{"formula": "Ca₃Ge₄Ru₄", "sg": "I4̄3m", "case": "Si at the Ge position (Si_Ge), 1 in 12", "xc": "DFT (r2SCAN)", "lattice parameter along the a axis [Å]": 7.546, "average distance from the dopant site to its 4 nearest neighbors [Å]": 2.369, "relative change in volume per atom [%]": -0.538}
{"formula": "Ca₅Mg₄Y", "sg": "P4/mmm", "case": "(101) surface plane, 15.2 Å film", "xc": "HSE12s", "remark": "doubtful: it includes the strain energy of another functional's geometry", "surface energy γ [J/m^2]": 0.7}
{"formula": "BaCl₄Zn", "sg": "Pbcn", "case": "neutral Cl interstitial (Clᵢ), 24-atom cell", "xc": "SOGGA", "total spin magnetic moment of the cell [Bohr magnetons]": 1, "largest local spin magnetic moment μ_spin [Bohr magnetons]": 0.438}
{"formula": "AlO₃V", "sg": "P2₁/m", "case": "(010) surface plane, 12.2 Å film", "xc": "hybrid DFT (HSE06)", "remark": "not the ground state", "largest local spin magnetic moment μ_spin [Bohr magnetons]": 1.678}
{"formula": "MnReTa₂", "sg": "Pmma", "xc": "BEEF-vdW", "N(E) within ~0.4 eV of EF [states/eV per atom]": 0.363}
{"formula": "Y2BiO2", "sg": "I4/mmm", "xc": "HSE03", "N(E) within ~0.4 eV of EF [states/eV per atom]": 0.112}
{"formula": "AsAuO₃", "sg": "C2/m", "case": "neutral antisite Au on the As sublattice (Au_As), 30-atom cell, from the pure elements", "xc": "DFT (PBEsol)", "defect formation enthalpy ΔHf [eV]": 4.5}
{"formula": "CaGe₄InLa₃Sn", "sg": "Pm", "xc": "BEEF-vdW", "N(E) within ~0.4 eV of EF [states/eV per atom]": 0.461, "mixing energy relative to La₄InSnGe₄ and Ca₄InSnGe₄ in the P4/m structure [meV atom⁻¹]": -8.496}
{"formula": "Au₃GeSr", "sg": "C2/m", "case": "neutral Sr interstitial (Srᵢ), 30-atom cell", "xc": "DFT (r2SCAN)", "remark": "doubtful: the average over energy may be far from the value at the Fermi level itself, and can even change the other way", "N(E) within ~0.4 eV of EF [states/eV per atom]": 0.357}
{"formula": "YRuIn5", "sg": "P4/mmm", "case": "neutral Ru vacancy, 28-atom cell", "xc": "DFT (r2SCAN)", "N(E) within ~0.4 eV of EF [states/eV per atom]": 0.362}
{"formula": "O₅SrTi₂", "sg": "C2", "case": "neutral Ti-site vacancy (V_Ti) (site 3 of 3), 48-atom cell", "xc": "DFT (PBEsol)", "remark": "doubtful: two programs disagree under PBEsol", "total spin magnetic moment of the cell [Bohr magnetons]": 4}
{"formula": "Ga₂TiZr₂", "sg": "P4/mbm", "case": "(101) surface plane, 8.3 Å film", "xc": "DFT (PBEsol)", "work function Φ [eV]": 3.7}
{"formula": "NbS₄Sn", "sg": "C2/m", "case": "two-dimensional crystal, 2 layers", "xc": "rev-vdW-DF2", "work function Φ [eV]": 5.9}
{"formula": "Ba3Bi4O12", "sg": "Im-3", "case": "neutral Bi vacancy, 38-atom cell", "xc": "hybrid DFT (HSE06)", "remark": "doubtful: the run may have ended in a false, metastable or unconverged electronic or spin state", "N(E) within ~0.4 eV of EF [states/eV per atom]": 0.586}
{"formula": "Zr2Sn3S5Se5", "sg": "Cm", "xc": "DFT (r2SCAN)", "remark": "doubtful: it includes the strain energy of another functional's geometry", "heat of formation [eV/atom]": -0.9}
{"formula": "AgSn4", "sg": "Ccce", "xc": "revTPSS", "computed VBM–CBM gap [eV]": 0.0}
{"formula": "Mo3Ru", "sg": "Pm-3n", "xc": "SCAN", "N(E) within ~0.4 eV of EF [states/eV per atom]": 1.007}
{"formula": "theta-Al2Cu", "sg": "I4/mcm", "xc": "MS2", "N(E) within ~0.4 eV of EF [states/eV per atom]": 0.335}
{"formula": "BGaLaNi₃", "sg": "P3̄1m", "case": "neutral antisite Ni on the B sublattice (Ni_B), 36-atom cell, from the pure elements", "xc": "hybrid DFT (HSE06)", "remark": "doubtful: it includes the strain energy of another functional's geometry", "defect formation enthalpy ΔHf [eV]": 2.1}
{"formula": "NbNi₂Pt₆", "sg": "C2/m", "case": "(100) surface plane, 5.5 Å film", "xc": "DFT (r2SCAN)", "N(E) within ~0.2 eV of EF [states/eV per atom]": 0.875}
{"formula": "Ge₂SSnTe₂", "sg": "Pm", "case": "neutral H interstitial (Hᵢ), 24-atom cell, from the pure elements", "xc": "DFT (LDA)", "remark": "doubtful: it includes the strain energy of another functional's geometry", "defect formation enthalpy ΔHf [eV]": 1.0}
{"formula": "Ti2C", "sg": "P-3m1", "xc": "SevenNet-0 (machine-learned potential)", "volume per atom [Å³/atom]": 13}
{"formula": "Mg5STe3Se", "sg": "Cm", "xc": "DFT (PBEsol)", "heat of formation [eV/atom]": -1.0}
{"formula": "AgAlAu₂", "sg": "P4/mmm", "xc": "HISS", "N(E) within ~0.2 eV of EF [states/eV per atom]": 0.195}